Compound  Symmetry  System  experiment  Method  Remark  Result
rock-salt columbium carbide  Fm$\bar{3}$m  -  zone-centre TO phonon 17 THz (zone-centre optical mode, TO and LO not distinguished)  optB88-vdW  without LO-TO splitting  top zone-centre optical mode 503 cm^-1
molybdenum(VI) sulfide (MoS$_3$)  -  nanosheet  -  DFT-PBE  doubtful: the cell may not be fully relaxed  b lattice parameter 6.674 Å; height difference Δz between the highest and lowest atoms 7.029 Å
PbGeCS  P3m1  -1% biaxial strain in the (0001) plane  -  PBE+D3(BJ)  -  length of lattice vector a 3.362 Å; unit cell dimension c 8.061 Å; calculated density 6.817 g cm⁻³; average distance from each atom to its closest neighbor 2.287 Å; minimum distance from Pb to its nearest neighbors 2.636 Å; longest center-to-vertex distance in the Pb coordination polyhedron 2.636 Å
CoFe  R$\bar{3}$m  -  Fe0.5Co0.5 (B2, Pm-3m): ordered moment 3 μB (for Fe, ordered alloy, approximate value, polarised neutron diffraction)  DFT-PBEsol  -  electronic density of states near the Fermi level (within about 0.2 eV) 1.337 states/eV per atom; average Fermi velocity 2.682 10⁵ m/s; spin polarization near E$_F$ -21.96 %; maximum spin magnetic moment on a single atom 2.259 Bohr magnetons
NbSiC$_2$  P3m1  -0.8% biaxial strain in the (0001) plane  -  PET-OMat-S (machine-learned potential)  -  volume 12 Å^3/atom
Bi$_4$Te$_2$Se  R$\bar{3}$m  -0.8% uniaxial strain along [1-100]  -  PET-OMAD-S+D3(BJ) (machine-learned potential)  -  total energy per atom referenced to zero strain 0.121 meV atom⁻¹; uniaxial tensile stress (negative in compression) -0.147 GPa
Nb3HfO8  Immm  -  -  DFT (r2SCAN)  -  volume 12 Å^3/atom
MnFePtNi$_9$  P3m1  -1.6% biaxial strain in the (0001) plane  -  DFT-PBEsol  -  net magnetization 1.0 Bohr magnetons per atom
TiMoRu$_2$  P4/mmm  on the lattice of TiNbRu2  -  DFT-PBE  -  electronic density of states near the Fermi level (within about 0.2 eV) 0.870 states/eV per atom; average Fermi velocity 3.407 10⁵ m/s
In2Al4NSb5  P3m1  -  -  DFT (LDA)  -  ΔE$_f$ 0.0 eV atom⁻¹
IrCu2  P-3m1  -  -  DFT-PBE  -  wavenumber of the lowest-lying optical phonon at the Brillouin zone centre (negative if imaginary) 85.95 cm^-1
CdB$_2$I$_8$  P$\bar{3}$m1  on the lattice of MgB2I8  -  PBE+D3(BJ)  -  average distance from each atom to its closest neighbor 2.308 Å; average Cd-site bond length (6 nearest neighbors) 3.029 Å
TiRuC  P$\bar{6}$2m  on the lattice of ZrRuC  -  BLYP  -  electronic density of states near the Fermi level (within about 0.2 eV) 0.704 states/eV per atom
Sn$_5$Si$_3$  P$\bar{4}$3m  -  -  DFT-PBEsol  -  bulk modulus K 55 GPa
4H-carborundum  -  -  electron mass 0.4 m_e (4H, per valley with 3 valleys, used for Richardson constant on (0001))  GFN1-xTB (tight binding)  -  electron effective mass m* 0.54 m_0
SbInSe$_2$Te  -  nanosheet  -  DFT-PBEsol  doubtful: the gap is so narrow that the bands may be crossed or inverted  theoretical minimum vertical band gap 0.108 eV
Pb2ZrTiO6  Pmm2  -  -  DFT-PBE  -  ΔE$_f$ -2.4 eV atom⁻¹
HfNbN2  P4/mmm  -  -  RPBE+SOC  -  electronic density of states near the Fermi level (within about 0.2 eV) 0.426 states/eV per atom
HfTiNb$_2$Si$_4$  Pm  -  -  DFT-PBEsol  -  theoretical electronic band gap 0.0 eV
Ag$_4$Bi  Ccce  -  -  DFT-PBE  -  volume 22 Å^3/atom
Hf2Zr3TaN6  P3m1  -4.5% biaxial strain in the (0001) plane  -  WC  -  electronic density of states near the Fermi level (within about 0.4 eV) 0.323 states/eV per atom
half-Heusler lithium zinc phosphide  -  +2.25% uniaxial strain along [110], other dimensions held  -  HSE06@PBE  -  theoretical minimum vertical band gap 2.432 eV
CoAg  P$\bar{6}$m2  -  -  MACE-MPA-0 (machine-learned potential)  -  volume 15 Å^3/atom
WMoS2Se2  Pm  -3% biaxial strain in the (001) plane  -  PBE+D3(BJ)  -  volume 18 Å^3/atom